Calculated properties

| compound | system | functional | remark | result |
|---|---|---|---|---|
| substrate-free Hf0.5Zr0.5O2 film with a thickness of 6 cation layers, cut parallel to the (010) plane of the polar Pca21 crystal | 2 H2O adsorbed for every 27 Å² of each face, alternately stacked Hf and Zr planes, polar direction parallel to c | r2SCAN+rVV10 | not checked against measurements | mid-film polar off-centering as a proportion of bulk, measured along the bulk off-centering direction 107 %; magnitude of the in-plane relative cation–anion displacement in the middle of the slab 0.310 Å; magnitude of the out-of-plane cation–anion polar displacement at the film center 0.000 Å |
| substrate-free ZrO2 film with a thickness of 3 cation layers, cut parallel to the (111) plane of the polar Pca21 crystal | polar axis along c, clean surfaces | r2SCAN+rVV10 | not checked against measurements | mid-film polar off-centering as a proportion of bulk, measured along the bulk off-centering direction 68 %; magnitude of the in-plane relative cation–anion displacement in the middle of the slab 0.205 Å; surface-normal component of the polar displacement at mid-thickness (cations vs. anions, toward the positive face) 0.053 Å |
| freestanding (11-20)-oriented film of wurtzite GaN (P63mc, 10 cation layers thick) | bare surfaces | r2SCAN+rVV10 | not checked against measurements | mid-film polar off-centering as a proportion of bulk, measured along the bulk off-centering direction 100 %; magnitude of the in-plane relative cation–anion displacement in the middle of the slab 0.639 Å; magnitude of the out-of-plane cation–anion polar displacement at the film center 0.000 Å |
| substrate-free HfO2 film with a thickness of 4 cation layers, cut parallel to the (101) plane of the polar Pca21 crystal | c-axis polarization, per 36 Å² cell: 1 extra F⁻ on the positive side, 1 F in place of O on the negative side | r2SCAN+rVV10 | not checked against measurements | mid-film polar off-centering as a proportion of bulk, measured along the bulk off-centering direction 95 %; magnitude of the in-plane relative cation–anion displacement in the middle of the slab 0.166 Å; surface-normal component of the polar displacement at mid-thickness (cations vs. anions, toward the positive face) 0.220 Å |
| freestanding (10-10)-oriented film of wurtzite AlN (P63mc, 6 cation layers thick) | 2 by 1 cell, each surface having taken up 4 H2O for every 31 Å² | r2SCAN+rVV10 | not checked against measurements | mid-film polar off-centering as a proportion of bulk, measured along the bulk off-centering direction 100 %; magnitude of the in-plane relative cation–anion displacement in the middle of the slab 0.590 Å; magnitude of the out-of-plane cation–anion polar displacement at the film center 0.000 Å |